{"compound": "low-cristobalite SiO2(101) carrying 4.9 single (Q³) SiOH groups per 100 Å²", "system": "reaction O-InMe2* + MeOH → O-InMe(OMe)* + CH4 (co-reactant's ligand exchange; following O-H* + InMe3 → O-InMe2* + CH4; the grafted In is bonded to one O and one OH of the surface), computational cell spanning 1.63 nm^2", "method": "rev-vdW-DF2//r2SCAN+rVV10", "remark": "not checked against measurements", "E_ads before reaction (negative = bound) [eV]": -0.83, "reaction energy after byproduct desorption, relative to the separated reactants [eV]": -0.92, "reaction energy ΔE_r before product desorption, referenced to the separated reactants [eV]": -1.03, "E_des of the gas-phase product [eV]": 0.11}